DFT results

We ran MACE-MPA-0 (machine-learned potential) on Sr8Ag (I4/mmm) (remark: without LO-TO splitting) and found that its highest Γ-point phonon frequency is 100 1/cm.
We ran PET-OMat-S (machine-learned potential) on Ti5Co4Cu (P4/mmm) (remark: without LO-TO splitting) and found that its highest Γ-point phonon frequency is 299 1/cm.